Simulation summary

## non-crystalline GaF3, ligand transfer F* + SiCl2(CH3)2 → Cl* + SiFCl(CH3)2, which hands Cl to a top Ga atom (originally bonded to 5 F), A = 1.39 nm² per surface cell
r²SCAN+rVV10 results
remark: one site of one small amorphous model
chlorine-gallium distance in the transition-state geometry, for the bond that forms: 2.20 Å
silicon-fluorine distance in the transition-state geometry, for the bond that forms: 1.86 Å
Si-Cl separation at the saddle point (bond broken in the reaction): 2.57 Å
F-Ga separation at the saddle point (bond broken in the reaction): 1.92 Å
lower bound on the barrier's imaginary frequency along the reaction coordinate at the transition state: 109 cm⁻¹